DFT results

InGaZnO4 in the amorphous phase, O atom (bonded to 2 In, 1 Ga and 1 Zn; 2.71 Å from the defect) at an O vacancy holding one H (charge -1; as H on metal; the missing O was bonded to 1 In, 1 Ga and 2 Zn; nearest metals Zn at 1.9 Å, Zn at 2.1 Å, In at 2.7 Å, Ga at 2.7 Å and Zn at 3.1 Å)
functional: DFT (r2SCAN)
remark: not checked against measurements; a learned potential made the glass; metals trap two of the electrons, and in HSE06 such forms are almost never as stable as charge +1; without the cell's charged background, about 0.2 eV higher per unit of positive charge; with the core hole its sign may differ
O 1s BE shift (initial state only) vs. mean O BE of the defect-free film: 0.05 eV
O 1s binding energy shift in the initial-state approximation, relative to the same atom without the defect: 0.09 eV